TiRhAl2 (P4/mmm) (on the lattice of TiAgAl2) was studied in DFT (r2SCAN) (remark: without LO-TO splitting), where its top zone-centre optical mode equals 359 1/cm.

Ir3Pt (P-6m2, hexagonal) was studied in DFT (LDA) (remark: without LO-TO splitting), where its top zone-centre optical mode equals 210 1/cm.

Within DFT (r2SCAN), B2 MgAg (Pm-3m, cubic) (remark: without LO-TO splitting) is found to have a top zone-centre optical mode of 205 1/cm.

WC-type niobium mononitride was studied in DFT-PBEsol (remark: without LO-TO splitting), where its top zone-centre optical mode equals 548 1/cm.